First-principles data

Crystal & Space group & Case & Method & Remark & Result \\
\hline
Hf$_3$N$_4$Zr & Imm2, No. 44 & (100) surface, 6.3 Å slab & PBE & - & mean distance to the nearest neighbour 2.139 Å; distance between the film's outermost nuclei 4.730 Å; shortest distance between two atoms 2.063 Å \\
AlSb & - & (100) film, about 14 Å thick, with P for the outermost Sb & LDA & - & calculated band gap 0.00 eV \\
γ-F$_2$Sn & - & (001) surface, 12.4 Å slab & HSE06 & - & calculated smallest direct gap 5.048 eV \\
Y2Sc2Si3 & P-6m2 & (11-20) surface, 9.4 Å film & PBE & - & density of states within about 0.2 eV of the Fermi level 0.748 states/eV per atom \\
Si$_2$Sn & Cm, No. 8 & point defect $\mathrm{P_{Si}}$ (site 6 of 8), P doping level: 6.25% & r2SCAN & - & lattice constant a 13.59 Å; lattice constant b 4.125 Å; lattice constant c 11.54 Å; mean distance from the doped site to its 4 nearest neighbours 2.456 Å; change in volume per atom -0.335 % \\
Fe$_2$N$_3$V & P3m1, No. 156 & - & MACE-MPA-0 (machine-learned potential) & - & bulk modulus 105 GPa \\
CdSb$_2$Sn & R3m, No. 160 & (11$\bar{2}$0) surface, 9.4 Å slab & LDA & - & ionization energy 4.64 eV \\
MgPb & R$\bar{3}$m, No. 166 & (10$\bar{1}$0) surface, 9.3 Å slab & WC & doubtful & density of states at the Fermi level 0.371 states/eV per atom \\
Ti2NbN3 & I4/mmm & neutral N vacancy (next to 4 Nb and 2 Ti), 30-atom cell, from the pure elements & r2SCAN & doubtful: it includes the strain energy of another functional's geometry & formation energy 1.30 eV \\
AlN$_4$Sc$_2$Y & R3m, No. 160 & - & LDA & - & formation energy -1.97 eV per atom \\
beta-Ge3N4 & P63/m & neutral Ge vacancy, 42-atom cell & PBE & - & net spin moment of the cell 4 μB \\
β-Cl$_4$Th & - & (110) surface, 9.0 Å slab & HSE03 & - & calculated smallest direct gap 5.204 eV \\